DFT results

| formula | space group | experiment | functional | result |
|---|---|---|---|---|
| BaSr2CaCl8 | Pmmm | - | r2SCAN+rVV10 shifted to the HSE06 gap | static refractive index n(0) 1.71; ion-clamped dielectric constant 2.91; real part of the complex refractive index at 589 nm 1.73; optical anisotropy Δn in the long-wavelength limit 0.002; Δn at 589 nm 0.002; Abbe number (νd) 49 |
| cubic ZnRh5S8 | F-43m | - | r2SCAN shifted to the HSE06 gap | static refractive index n(0) 4.07; ion-clamped dielectric constant 16.6; real part of the complex refractive index at 589 nm 3.88; E_onset (direct absorption, α = 1/μm) 1.26 eV; calculated absorption onset relative to the band gap 0.41 eV; E_onset (direct absorption, α = 10/μm) 1.39 eV |
| tetragonal BaSrAg2S2F2 | P4mm | - | r2SCAN shifted to the HSE06 gap | static refractive index n(0) 2.20; ion-clamped dielectric constant 4.82; real part of the complex refractive index at 589 nm 2.33; optical anisotropy Δn in the long-wavelength limit 0.022; Δn at 589 nm 0.058; E_onset (direct absorption, α = 1/μm) 2.42 eV |
| rhombohedral MgI2 | R-3m | - | r2SCAN shifted to the HSE06 gap+SOC | static refractive index n(0) 2.05; ion-clamped dielectric constant 4.19; real part of the complex refractive index at 589 nm 2.11; optical anisotropy Δn in the long-wavelength limit 0.038; Δn at 589 nm 0.045; Abbe number (νd) 24 |
| triclinic Cu3Fe4V6O24 | P1 | - | r2SCAN+U shifted to the HSE06 gap | static refractive index n(0) 2.11; ion-clamped dielectric constant 4.46; real part of the complex refractive index at 589 nm 2.19; optical anisotropy Δn in the long-wavelength limit 0.104; Δn at 589 nm 0.120; Abbe number (νd) 20 |
| C5H10N2O7P2 | P-1 | - | r2SCAN+rVV10 shifted to the HSE06 gap | static refractive index n(0) 1.65; ion-clamped dielectric constant 2.72; real part of the complex refractive index at 589 nm 1.67; optical anisotropy Δn in the long-wavelength limit 0.111; Δn at 589 nm 0.119; Abbe number (νd) 55 |
| Ba3FeUS6 | R-3c | - | r2SCAN+rVV10 shifted to the HSE06 gap | static refractive index n(0) 2.34; ion-clamped dielectric constant 5.47; real part of the complex refractive index at 589 nm 2.49; optical anisotropy Δn in the long-wavelength limit 0.213; Δn at 589 nm 0.337; E_onset (direct absorption, α = 1/μm) 2.36 eV |
| triclinic C13H4O2S5 | P-1 | - | r2SCAN+rVV10 shifted to the HSE06 gap | static refractive index n(0) 2.19; ion-clamped dielectric constant 4.79; real part of the complex refractive index at 589 nm 2.37; optical anisotropy Δn in the long-wavelength limit 0.538; Δn at 589 nm 0.757; E_onset (direct absorption, α = 1/μm) 1.65 eV |
| monoclinic SrPbGeO5 | C2/c | - | r2SCAN shifted to the HSE06 gap | static refractive index n(0) 1.95; ion-clamped dielectric constant 3.81; real part of the complex refractive index at 589 nm 2.02; optical anisotropy Δn in the long-wavelength limit 0.057; Δn at 589 nm 0.058; Abbe number (νd) 18 |
| Ba3As2S7 | C2/c | - | r2SCAN+rVV10 shifted to the HSE06 gap | static refractive index n(0) 2.27; ion-clamped dielectric constant 5.14; real part of the complex refractive index at 589 nm 2.39; optical anisotropy Δn in the long-wavelength limit 0.090; Δn at 589 nm 0.116; Abbe number (νd) 13 |
| monoclinic CsLiBaP2O7 | P21/c | - | r2SCAN shifted to the HSE06 gap | static refractive index n(0) 1.59; ion-clamped dielectric constant 2.51; real part of the complex refractive index at 589 nm 1.60; optical anisotropy Δn in the long-wavelength limit 0.004; Δn at 589 nm 0.004; Abbe number (νd) 73 |
| Mg30NiVO32 | P4/mmm | - | r2SCAN+U shifted to the HSE06 gap | static refractive index n(0) 1.72; ion-clamped dielectric constant 2.96; real part of the complex refractive index at 589 nm 1.74; optical anisotropy Δn in the long-wavelength limit 0.000; Δn at 589 nm 0.000; Abbe number (νd) 59 |
| orthorhombic Rb2VIBr5 | Imm2 | - | r2SCAN+U+rVV10 shifted to the HSE06 gap | static refractive index n(0) 2.21; ion-clamped dielectric constant 4.86; real part of the complex refractive index at 589 nm 2.50; optical anisotropy Δn in the long-wavelength limit 0.039; Δn at 589 nm 0.658; E_onset (direct absorption, α = 1/μm) 1.38 eV |
| Rb2Sc2ZrTe6 | C2/m | - | r2SCAN+rVV10 shifted to the HSE06 gap | static refractive index n(0) 2.85; ion-clamped dielectric constant 8.11; real part of the complex refractive index at 589 nm 3.39; optical anisotropy Δn in the long-wavelength limit 0.484; Δn at 589 nm 0.673; E_onset (direct absorption, α = 1/μm) 1.57 eV |
| NaLi2IrCl6 | R3 | - | r2SCAN shifted to the HSE06 gap | static refractive index n(0) 1.86; ion-clamped dielectric constant 3.45; real part of the complex refractive index at 589 nm 1.90; optical anisotropy Δn in the long-wavelength limit 0.006; Δn at 589 nm 0.008; Abbe number (νd) 27 |
| monoclinic Er(IO3)3 | P21/c | - | r2SCAN shifted to the HSE06 gap | static refractive index n(0) 1.99; ion-clamped dielectric constant 3.97; real part of the complex refractive index at 589 nm 2.04; optical anisotropy Δn in the long-wavelength limit 0.098; Δn at 589 nm 0.108; Abbe number (νd) 29 |
| monoclinic C2H6KNO4S2 | P21/c | - | r2SCAN+rVV10 shifted to the HSE06 gap | static refractive index n(0) 1.60; ion-clamped dielectric constant 2.55; real part of the complex refractive index at 589 nm 1.61; optical anisotropy Δn in the long-wavelength limit 0.016; Δn at 589 nm 0.017; Abbe number (νd) 68 |
| rhombohedral FrRb3Au4 | R-3m | - | r2SCAN shifted to the HSE06 gap | static refractive index n(0) 2.52; ion-clamped dielectric constant 6.37; real part of the complex refractive index at 589 nm 3.21; optical anisotropy Δn in the long-wavelength limit 0.003; Δn at 589 nm 0.005; E_onset (direct absorption, α = 1/μm) 1.89 eV |
| tetragonal PuCl4F | I4/m | - | r2SCAN+rVV10 shifted to the HSE06 gap | static refractive index n(0) 2.03; ion-clamped dielectric constant 4.13; real part of the complex refractive index at 589 nm 2.27; optical anisotropy Δn in the long-wavelength limit 0.514; Δn at 589 nm 0.759; E_onset (direct absorption, α = 1/μm) 2.31 eV |
| trigonal Sr2SeAt2 | P-3m1 | - | r2SCAN+rVV10 shifted to the HSE06 gap | static refractive index n(0) 2.11; ion-clamped dielectric constant 4.43; real part of the complex refractive index at 589 nm 2.20; optical anisotropy Δn in the long-wavelength limit 0.010; Δn at 589 nm 0.012; Abbe number (νd) 15 |
| tetragonal AgZn2BO4 | I-42m | - | r2SCAN shifted to the HSE06 gap | static refractive index n(0) 1.97; ion-clamped dielectric constant 3.88; real part of the complex refractive index at 589 nm 2.02; optical anisotropy Δn in the long-wavelength limit 0.035; Δn at 589 nm 0.040; E_onset (direct absorption, α = 1/μm) 3.13 eV |
| triclinic InAsO4·H2O | P-1 | - | r2SCAN shifted to the HSE06 gap | static refractive index n(0) 1.73; ion-clamped dielectric constant 3.00; real part of the complex refractive index at 589 nm 1.75; optical anisotropy Δn in the long-wavelength limit 0.030; Δn at 589 nm 0.030; Abbe number (νd) 47 |
| monoclinic C13H17N3O | P21 | - | r2SCAN+rVV10 shifted to the HSE06 gap | static refractive index n(0) 1.71; ion-clamped dielectric constant 2.91; real part of the complex refractive index at 589 nm 1.74; optical anisotropy Δn in the long-wavelength limit 0.182; Δn at 589 nm 0.206; Abbe number (νd) 29 |
| RhBO3 | R-3c | - | r2SCAN shifted to the HSE06 gap | static refractive index n(0) 2.37; ion-clamped dielectric constant 5.60; real part of the complex refractive index at 589 nm 2.49; optical anisotropy Δn in the long-wavelength limit 0.100; Δn at 589 nm 0.107; Abbe number (νd) 13 |
| SrPa2Se6 | P-31m | - | r2SCAN+rVV10 shifted to the HSE06 gap | static refractive index n(0) 2.55; ion-clamped dielectric constant 6.51; real part of the complex refractive index at 589 nm 2.88; optical anisotropy Δn in the long-wavelength limit 0.212; Δn at 589 nm 0.345; E_onset (direct absorption, α = 1/μm) 2.54 eV |
| frolovite (Ca[B(OH)4]2) | - | refractive index 1.572 (frolovite, at 589 nm) | r2SCAN+rVV10 shifted to the HSE06 gap | static refractive index n(0) 1.57; ion-clamped dielectric constant 2.47; real part of the complex refractive index at 589 nm 1.58; optical anisotropy Δn in the long-wavelength limit 0.017; Δn at 589 nm 0.018; Abbe number (νd) 93 |
| Rb2BaH4 | I-42d | - | r2SCAN shifted to the HSE06 gap | static refractive index n(0) 1.77; ion-clamped dielectric constant 3.15; real part of the complex refractive index at 589 nm 1.83; optical anisotropy Δn in the long-wavelength limit 0.019; Δn at 589 nm 0.026; Abbe number (νd) 18 |
| hexagonal Pr3WO6(BO3) | P63 | - | r2SCAN shifted to the HSE06 gap | static refractive index n(0) 2.01; ion-clamped dielectric constant 4.06; real part of the complex refractive index at 589 nm 2.05; optical anisotropy Δn in the long-wavelength limit 0.031; Δn at 589 nm 0.036; Abbe number (νd) 35 |
| monoclinic Rb6H5I | C2/m | - | r2SCAN+rVV10 shifted to the HSE06 gap | static refractive index n(0) 1.63; ion-clamped dielectric constant 2.67; real part of the complex refractive index at 589 nm 1.68; optical anisotropy Δn in the long-wavelength limit 0.004; Δn at 589 nm 0.005; Abbe number (νd) 19 |
| CsGa2P5O16 | Pc | - | r2SCAN shifted to the HSE06 gap | static refractive index n(0) 1.59; ion-clamped dielectric constant 2.51; real part of the complex refractive index at 589 nm 1.60; optical anisotropy Δn in the long-wavelength limit 0.010; Δn at 589 nm 0.010; Abbe number (νd) 81 |
| triclinic TaTeO5 | P1 | - | r2SCAN shifted to the HSE06 gap | static refractive index n(0) 2.19; ion-clamped dielectric constant 4.81; real part of the complex refractive index at 589 nm 2.27; optical anisotropy Δn in the long-wavelength limit 0.188; Δn at 589 nm 0.226; Abbe number (νd) 20 |
| cubic Cs3TeO4F | P-43m | - | r2SCAN+rVV10 shifted to the HSE06 gap | static refractive index n(0) 1.62; ion-clamped dielectric constant 2.61; real part of the complex refractive index at 589 nm 1.64; Abbe number (νd) 44; E_onset (direct absorption, α = 1/μm) 5.50 eV; calculated absorption onset relative to the band gap 0.41 eV |